Compound & Case & Functional & Remark & Ti 2p3/2 core-level binding energy relative to E$_F$ (calibrated against one experimental peak) [eV] \\
\hline
clean C54 TiSi$_2$(001) surface & surface Ti atom (bonded to 8 Si, and to C and Ru of the adsorbate; level with the adsorbate-free surface's top heavy atom; one of 2 alike) beside intact adsorbed RuCp2, surface concentration Γ = 0.64 nm⁻² & r²SCAN ΔSCF on r²SCAN+rVV10 geometries & its lab check passed, but had no case like this; the thin slab distorts; the surface is metastable, as it has a lower form; partly dissociated, with a bond stretched by over 18%; its calibration, in a metal, may not carry over; a bond of the surface opens & 453.99 \\